Simulation summary

We ran MS2 on Ba2CPNBr2 (Cm) and found that its strong-absorption onset (α = 10 μm⁻¹) is 3.249 eV, its reflectance (589 nm) is 13.05 %, its index of refraction at 589 nm is 2.131, its k (589 nm) is 0.000, its index of refraction at 193 nm is 1.886 and its k (193 nm) is 0.883.
When Hg2CuBSe4 (I-4) is calculated with r²SCAN, the strong-absorption onset (α = 10 μm⁻¹) is 1.496 eV, the reflectance (589 nm) is 36.97 %, the index of refraction at 589 nm is 3.458, the k (589 nm) is 1.440, the index of refraction at 193 nm is 1.895 and the k (193 nm) is 1.707.